DFT results

Calculations on the orthorhombic Mn₂CoAl₂B₂(061) surface in #65 with DFT-r2SCAN yield a surface energy σ of 1.99 J m⁻².
Calculations on the (105) surface of LaTi2Ir2 in I4/mmm with DFT-r2SCAN yield a surface energy σ of 1.72 J m⁻².
With DFT-r2SCAN, we obtain for the (100) surface of Ni2O(PO4) in Pnma a surface energy σ of 1.15 J m⁻².
Calculations on kyawthuite (BiSbO4) in C2/c with DFT-HSE06 yield a calculated smallest direct gap of 4.57 eV and a calculated E_gap with SO coupling of 4.14 eV.